DFT results

| formula | theory | remark | ΔE‡ from the separately adsorbed reactants [eV] |
|---|---|---|---|
| the reaction N(CH3)2* + N2H4* → HN(CH3)2* + NH2NH* on Mo(111) | rev-vdW-DF2 | this method missed its lab check | 0.35 |
| reaction of adsorbed Ru(CH2CHCH2) with adsorbed H to give adsorbed Ru and adsorbed CH3CHCH2 on the (0001) surface of ruthenium | r2SCAN+rVV10//rev-vdW-DF2 | the same calculation in rev-vdW-DF2 missed its lab check; the saddle is only one stage's, and another may be higher; DFT didn't follow the whole path | 1.15 |